Task: estimate the PBEsol result for a strontium substitutional on lanthanum (next to 4 Al and 4 Mg) in MgLa3Al2 (P-3m1, trigonal) (1 of 18 replaced).
Answer: density of states N(E) averaged over approximately EF ± 0.4 eV 0.763 states/eV per atom

Task: estimate the PBEsol result for a neutral missing molybdenum atom (site 1 of 3) in Zr2TiMo3N6 (P312, trigonal) (supercell size: 36 atoms).
Answer: density of states N(E) averaged over approximately EF ± 0.4 eV 0.320 states/eV per atom

Task: estimate the LDA result for Mn4Co8Zn3In (Pm-3m, cubic).
Answer: density of states N(E) averaged over approximately EF ± 0.4 eV 1.083 states/eV per atom, spin polarization P close to the Fermi level 51.14 %, G_VRH 78.56 GPa, Hill-averaged Young's modulus 211.5 GPa, highest Γ-point phonon frequency of the simulation cell 313.7 cm^-1 and maximum local spin moment 2.462 Bohr magnetons

Task: estimate the r2SCAN+SOC result for a selenium substitutional on tellurium in NiTe (R3m, rhombohedral) (1 of 15 replaced).
Answer: density of states N(E) averaged over approximately EF ± 0.4 eV 0.528 states/eV per atom

Q: What does HISS give for an oxygen substitutional on nitrogen (next to 2 Nb, 1 Ti and 3 W) in TiNbW2N4 (Amm2, orthorhombic) (1 of 12 replaced)?
A: The density of states N(E) averaged over approximately EF ± 0.4 eV is 0.287 states/eV per atom.

Q: What does HSE06 give for Zr2Ta2NbFe (C2/m, monoclinic)?
A: The density of states N(E) averaged over approximately EF ± 0.4 eV is 0.562 states/eV per atom.

Q: What does LDA give for Ag3Zn3Al (P63/m, hexagonal)?
A: The density of states N(E) averaged over approximately EF ± 0.4 eV is 0.237 states/eV per atom.

Q: What does PBEsol give for a copper substitutional on platinum in TaMoRu3Pt3 (P-6m2, hexagonal) (1 of 9 replaced)?
A: The density of states N(E) averaged over approximately EF ± 0.4 eV is 0.617 states/eV per atom.

Task: estimate the r2SCAN result for neutral antisite rhodium on the iridium sublattice (site 1 of 2) in MoIr6Rh (P-6m2, hexagonal) (supercell size: 24 atoms).
Answer: density of states N(E) averaged over approximately EF ± 0.4 eV 0.970 states/eV per atom

Q: What does optB88-vdW give for LaMo11Ir4 (P1, triclinic) (middle dopant pair) (remark: doubtful: the cells may differ in a second way, such as a distortion that only some of them made, so their differences needn't come from the stated change)?
A: The density of states N(E) averaged over approximately EF ± 0.4 eV is 1.020 states/eV per atom.

Q: What does HSE06 give for La2Ni3CuAs4 (P-4m2, tetragonal)?
A: The density of states N(E) averaged over approximately EF ± 0.4 eV is 0.274 states/eV per atom.

Q: What does PBEsol give for an antimony substitutional on palladium in MoSi2-type Ti2Pd (1 of 9 replaced)?
A: The density of states N(E) averaged over approximately EF ± 0.4 eV is 0.871 states/eV per atom.

Task: estimate the HSE06 result for an indium substitutional on gallium in NiGaSn (F-43m, cubic) (1 of 8 replaced).
Answer: density of states N(E) averaged over approximately EF ± 0.4 eV 0.273 states/eV per atom

Q: What does LDA (VWN) give for MoGe (P213, cubic)?
A: The density of states N(E) averaged over approximately EF ± 0.4 eV is 0.713 states/eV per atom.

Task: estimate the optPBE-vdW result for neutral antisite zinc on the gallium sublattice in Zn3Ga3Al (R-3, rhombohedral) (supercell size: 28 atoms).
Answer: density of states N(E) averaged over approximately EF ± 0.4 eV 0.305 states/eV per atom

Task: estimate the SG4 result for Ba2Rh3PdSb4 (C222, orthorhombic).
Answer: density of states N(E) averaged over approximately EF ± 0.4 eV 0.656 states/eV per atom